Simulation summary

rocksalt tin(II) selenide, neutral Sn_Se center, 32 atoms per supercell by LAK => net spin moment of the cell 0.000 μB, largest spin moment on one atom 0.000 μB
MgAg2MnO4 [P2/m], neutral V_Mn center, 32 atoms per supercell by PBEsol+DMFT => largest lasting moment of a d shell in the paramagnet 2.947 μB, largest instantaneous moment of a d shell 3.166 μB
TaW2Mo [F-43m] by rev-vdW-DF2 => density of states within about 0.2 eV of the Fermi level 0.424 states/eV per atom, mean Fermi velocity 7.690 10⁵ m/s
PtPd3In4 [R3], neutral Pd_i center, 32 atoms per supercell by AM05 => density of states within about 0.4 eV of the Fermi level 0.305 states/eV per atom
ZrNb3V8 [P3m1], neutral Vac_Nb center (next to 4 Nb and 12 V), 36 atoms per supercell by MVS => density of states within about 0.4 eV of the Fermi level 1.208 states/eV per atom
SnGe3Si2N8 [C2/m], neutral V_Ge center (4-fold site), 28 atoms per supercell by B1WC (remark: doubtful: the moment doesn't fit the electron count, so bands are partly filled on this k-mesh) => calculated widest gap near the Fermi level 1.149 eV, calculated gap between filled and empty levels 0.000 eV, net spin moment of the cell 1.333 μB, largest spin moment on one atom 0.500 μB
Ba2CoNiGa4 [P-1] by r²SCAN => formation energy -0.36 eV/atom
ScRh2CoC [P4/mmm], Cu_Rh center, on 1 of 12 sublattice sites by r²SCAN => lattice constant a 4.091 Å, lattice constant c 3.749 Å, mean distance from the doped site to its 2 nearest neighbours 1.975 Å, change in volume per atom -0.287 %